Computed values

Nb-Ga compound Nb$_{5}$Ga$_{4}$ [P6$_{3}$/mcm, hexagonal], (11-20) slab | DFT (r2SCAN) | work function 4.16 eV
alpha-NbPt$_{3}$(012) | DFT (r2SCAN) | work function 5.03 eV
omega-zirconium(10-11) [P6/mmm, hexagonal] | DFT (r2SCAN) | work function 3.78 eV [experiment: Zr (phase not stated): work function = 4.1 eV (polycrystal, Richardson value with fitted prefactor, thermionic emission)]
ThFe$_{2}$SiC(112) [Cmcm, orthorhombic] | r2SCAN+rVV10 | work function 3.70 eV
Tb-Ni-Ga compound TbNiGa$_{4}$ [Cmcm, orthorhombic], (130) slab, ISPIN = 1 | DFT (r2SCAN) | work function 4.45 eV
CsCl-type YRh(221) | DFT (LDA) | work function 3.41 eV
ZrZn2Ga [P4/mmm], (113) surface | DFT (r2SCAN) | work function 3.85 eV
vanadium telluride (V$_{3}$Te) [Pm-3n, cubic], (100) slab | DFT (r2SCAN) | work function 3.73 eV
Ho2CdGe2 [P4/mbm], (211) surface | DFT (r2SCAN) | work function 3.76 eV
Fe-Ir compound FeIr$_{3}$ [Pm-3m, cubic], (221) slab | DFT (r2SCAN) | work function 4.99 eV
Dy2Ir2Zn [Immm], (011) surface | DFT (r2SCAN) | work function 3.87 eV
Ca-Mg-Pd compound CaMgPd [Pnma, orthorhombic], (210) slab | DFT (r2SCAN) | work function 3.31 eV
Lu-Ru compound LuRu [Pm-3m, cubic], (221) slab | DFT (r2SCAN) | work function 3.78 eV
Sr2Pd2Sb [C2/c], (31-1) surface | r2SCAN+rVV10 | work function 3.26 eV
Ni3Ir2 [C2/m], (011) surface | DFT (r2SCAN) | work function 4.87 eV
Hf$_{6}$C$_{5}$N(10-1) [C2/m, monoclinic] | DFT (r2SCAN) | work function 3.55 eV